First-principles data

RPBE-D3//r2SCAN+rVV10 predicts that Pt(MeCp)Me3 adsorbed on chlorinated rutile TiO2(110), with 2.6 terminal Cl and 2.6 bridging Cl per nm² (coverage 0.87 per nm², intact) (remark: not checked against measurements; depends on the slab's thickness) has an adsorption energy, negative when adsorption is favourable of -0.91 eV.
RPBE-D3//r2SCAN+rVV10 predicts that CoCp2 adsorbed on fluorinated monoclinic ZrO2(-111), with 18.0 F per nm² (coverage 0.75 per nm², intact) (remark: not checked against measurements; the gap nearly closes, so it's sensitive to the cell and method; the surface is metastable, as it has a lower form; a bond of the surface opens) has an adsorption energy, negative when adsorption is favourable of -1.45 eV.
r2SCAN+rVV10//rev-vdW-DF2 predicts that chd adsorbed on Mo/Si-terminated tetragonal MoSi2(110) (chd: 1,3-cyclohexadiene) (remark: the same calculation in rev-vdW-DF2 missed its lab check) has a surface binding energy of the adsorbate, E<sub>b</sub> (negative if bound) of -2.09 eV and an E<sub>form</sub> using CH<sub>4</sub> gas and H<sub>2</sub> gas as references of 5.31 eV.
rev-vdW-DF2 predicts that the C<sub>2</sub>H<sub>4</sub> adsorbate on Ir(100) (remark: this method missed its lab check) has a surface binding energy of the adsorbate, E<sub>b</sub> (negative if bound) of -1.68 eV and an E<sub>form</sub> using CH<sub>4</sub> gas and H<sub>2</sub> gas as references of 0.67 eV.
ωB97M-V//r2SCAN+rVV10 gives EtSH adsorbed on zinc-blende ZnS(110), with one H2S for each top Zn, a third of them split into SH and H (coverage 0.82 per nm², intact) (remark: not checked against measurements; at best metastable, as a reacted form is lower in r2SCAN+rVV10) an adsorption energy, negative when adsorption is favourable of -0.45 eV.
RPBE-D3//r2SCAN+rVV10 predicts that GeCl<sub>4</sub> adsorbed on Si(111)-(1×1)-H with monolayer H termination of the top Si atoms (coverage 0.87 per nm², intact) (remark: not checked against measurements) has an adsorption energy, negative when adsorption is favourable of -0.30 eV.
rev-vdW-DF2//r2SCAN+rVV10 predicts that XeF<sub>2</sub>/monolayer WS<sub>2</sub>, freestanding (coverage 0.72 per nm², intact) (remark: not checked against measurements) has an adsorption energy, negative when adsorption is favourable of -0.23 eV.
RPBE//rev-vdW-DF2 predicts that Ru(CO)<sub>4</sub> on Al-terminated RuAl(100) with 7.4 preadsorbed CO per nm² (1.07 nm² cell) (remark: the same calculation in rev-vdW-DF2 missed its lab check on clean surfaces; an adsorbed state may be short-lived) has a surface binding energy of the adsorbate, E<sub>b</sub> (negative if bound) of -0.21 eV.
optB88-vdW//rev-vdW-DF2 predicts that CH<sub>3</sub>OH adsorbed on Rh(211) already carrying 2.8 CH<sub>2</sub>CHCH<sub>2</sub> adsorbates per square nanometre (1.07 nm² cell) (remark: the same calculation in rev-vdW-DF2 missed its lab check on clean surfaces) has a surface binding energy of the adsorbate, E<sub>b</sub> (negative if bound) of -0.69 eV and a ΔΔE_ads vs. clean surface (positive = weaker binding) of 0.16 eV.
rev-vdW-DF2 predicts that SiH<sub>2</sub>I<sub>2</sub>/C54-TiSi<sub>2</sub>(111) (Si-terminated, Si precoverage 8.8 nm⁻²) (1.36 nm² cell) (remark: this method missed its lab check on clean surfaces) has a surface binding energy of the adsorbate, E<sub>b</sub> (negative if bound) of -0.55 eV.
RPBE//rev-vdW-DF2 predicts that H<sub>2</sub> adsorbed on a (321) molybdenum surface already carrying 2.4 acetylacetonate groups per square nanometer (1.67 nm² cell, acac: acetylacetonate) (remark: the same calculation in rev-vdW-DF2 missed its lab check on clean surfaces; it may split as it lands) has a surface binding energy of the adsorbate, E<sub>b</sub> (negative if bound) of -0.12 eV.
optB88-vdW//rev-vdW-DF2 gives CO adsorbed on Al/Ir-terminated IrAl(110) precovered with 6.8 Al(CH3) per nm² (1.02 nm² cell) (remark: the same calculation in rev-vdW-DF2 missed its lab check on clean surfaces) a surface binding energy of the adsorbate, E<sub>b</sub> (negative if bound) of -0.54 eV and a ΔΔE_ads vs. clean surface (positive = weaker binding) of 1.57 eV.